{"compound": "W₂S₃O₃", "space_group": "C2/m, monoclinic", "method": "HSE06", "remark": "doubtful: it relaxed to a cell whose proportions differ from the given one's by over 8%", "mean atomic volume [Å^3/atom]": 23.2}
{"compound": "In₇P₂As₂Sb₃", "space_group": "R3m, rhombohedral", "system": "ε_[0001] = +1.2%, uniaxial", "method": "r2SCAN", "lowest optical-branch frequency at the BZ center (negative for an imaginary mode) [cm-1]": 22.97}
{"compound": "Sc₄Sb₃S", "space_group": "Cmmm, orthorhombic", "method": "HSE06", "theoretical E_g [eV]": 0.00}
{"compound": "IrTlTe₂", "space_group": "P3̄m1, trigonal", "method": "HISS", "remark": "without LO-TO splitting", "highest-frequency Γ mode without LO–TO splitting [cm-1]": 193}
{"compound": "Al₃PtTi₂", "space_group": "R3̄m, rhombohedral", "method": "LDA", "remark": "doubtful: it includes the strain energy of another functional's geometry", "E_form [eV/atom]": -0.65}
{"compound": "Ga₂BP₃", "space_group": "Imm2, orthorhombic", "method": "LDA", "E_form [eV/atom]": -0.31}
{"compound": "Al₂V₃HfC₂", "space_group": "P3m1, trigonal", "method": "r2SCAN+SOC", "average DOS within approximately ±0.2 eV of the Fermi level [states/eV per atom]": 0.504}
{"compound": "Zn₄S₃Te", "space_group": "R3m, rhombohedral", "system": "ε_[0001] = -4.5%, uniaxial", "method": "HSE06", "theoretical E_g [eV]": 1.43}
{"compound": "CdHg5Se2Te4", "space_group": "C2", "method": "PET-MAD-S 1.6+D3(BJ) (machine-learned potential)", "K_0 [GPa]": 43}
{"compound": "W₂Ba₃N₆", "space_group": "I4/mmm, tetragonal", "method": "r2SCAN", "remark": "without LO-TO splitting", "highest-frequency Γ mode without LO–TO splitting [cm-1]": 872}
{"compound": "Co₂CsP₂", "space_group": "I4/mmm, tetragonal", "system": "ε_[001] = +0.8%, uniaxial", "method": "GAM", "mean atomic volume [Å^3/atom]": 20.5}
{"compound": "Ti3Mo3IrAl", "space_group": "R3", "method": "TM", "average DOS within approximately ±0.2 eV of the Fermi level [states/eV per atom]": 0.741}
{"compound": "In4AuCu", "space_group": "I422", "method": "PBEsol", "average DOS within approximately ±0.2 eV of the Fermi level [states/eV per atom]": 0.385}
{"compound": "Ga₂MnS₂Se₂", "space_group": "P1, triclinic", "method": "PBEsol", "lowest optical-branch frequency at the BZ center (negative for an imaginary mode) [cm-1]": 80.27}
{"compound": "sodium indate", "space_group": "P6₃/mmc, hexagonal", "method": "HSE06", "mean atomic volume [Å^3/atom]": 12.5}
{"compound": "BiSbTe₂S", "space_group": "P2/m, monoclinic", "method": "r2SCAN+D3(BJ)", "electron effective mass m* [m0]": 0.10}